{"compound": "Rh2Se3", "space_group": "Pbcn", "method": "r2SCAN", "calculated band gap [eV]": 0.00}
{"compound": "Li4Ca2MgSi2N6", "space_group": "C2/m", "system": "Li vacancy", "method": "r²SCAN with HSE06 band edges", "remark": "further charges may be stable", "transition level above valence band (0/-1) [eV]": 0.76, "transition level below conduction band (0/-1) [eV]": 3.83}
{"compound": "monoclinic GaSbTe3", "space_group": "P21/m", "method": "HSE06", "calculated layer band gap [eV]": 0.67}
{"compound": "ZnAlON", "space_group": "Pca21", "system": "(120) surface, ending in Zn0.5O0.5 (out of ZnAlON) over Zn0.5AlO0.5N (out of ZnAlON) and ZnAlON, from the bulk band edges", "method": "r2SCAN", "ionization potential [eV]": 6.27}
{"compound": "triclinic SrCaCu(PO4)2", "space_group": "P-1", "system": "(0 1 -1) surface plane, terminated by O over O and CuO2, from the bulk band edges", "method": "HSE06", "ionization potential [eV]": 7.52}
{"compound": "Ni0.2Mg0.8Au2F8", "space_group": "P21/c", "system": "random alloy", "method": "r²SCAN+U", "formation energy [eV per atom]": -1.85}
{"compound": "monoclinic La3Ni2Ge4", "space_group": "C2/m", "system": "(1 0 0) surface plane, terminated by La over Ge and Ni and, on the other side, terminated by Ge over Ni", "method": "r2SCAN", "mean surface energy [J/m²]": 1.32, "mean tensile surface stress averaged over directions [N/m]": 0.5}
{"compound": "orthorhombic Sb6O7(SO4)2", "space_group": "Ccc2", "system": "(0 1 0) surface plane, terminated by O over Sb", "method": "r2SCAN", "empty surface states below conduction bottom [eV]": 0.12, "tensile surface stress averaged over directions [N/m]": 0.1}
{"compound": "orthorhombic silica", "space_group": "C2221", "system": "Li interstitial defect, under the most favorable growth conditions for the defect", "method": "r²SCAN with HSE06 band edges", "remark": "further charges may be stable", "formation energy with Fermi level in mid gap [eV]": -0.24}
{"compound": "PbSe1−xPox (x = 0.514)", "space_group": "Fm-3m", "system": "disordered solid solution", "method": "r²SCAN+rVV10", "volume [Å³ per atom]": 32.8}
{"compound": "tetragonal CsSbClF3", "space_group": "I-42m", "system": "(1 0 1) surface plane, terminated by a half-occupied layer of F over a half-occupied layer of F and F", "method": "r2SCAN", "tensile surface stress averaged over directions [N/m]": 0.0}
{"compound": "alpha-alumina", "system": "O interstitial", "method": "PBE0", "remark": "the host may rearrange around O_i(+2)", "transition level above valence band (+2/+1) [eV]": 0.47}
{"compound": "monoclinic La6Ti3O5Se9", "space_group": "C2/m", "system": "(0 0 1) surface plane, terminated by La (out of La2TiSe) over Se, O, O, Se, Se, La, La2Ti, La, Se, Se, O, O, Se, Se, Se, La2TiSe and Se", "method": "r2SCAN", "work function [eV]": 2.84}
{"compound": "monoclinic Sr4Cu2O7", "space_group": "P21/c", "system": "O vacancy, defect on 4e at 0.0, 0.51, 0.77, at the chemical potentials of the phases the host would decompose to", "method": "r²SCAN with HSE06 band edges", "remark": "further charges may be stable", "formation energy with Fermi level in mid gap [eV]": 0.28}
{"compound": "baddeleyite-type hafnium oxide", "system": "vacancy–Li defect pair (V_Hf–Li_i)", "method": "PBE0", "remark": "the host may rearrange around v_Hf–Li_i(+1)", "transition level above valence band (+1/-1) [eV]": 1.88}
{"compound": "NdOs4Sb12", "space_group": "Im-3", "system": "neutral Sb vacancy, Sb-rich", "method": "r2SCAN", "unrelaxed formation energy [eV]": 3.32, "change of net moment without 4f moments [μB]": 0.0}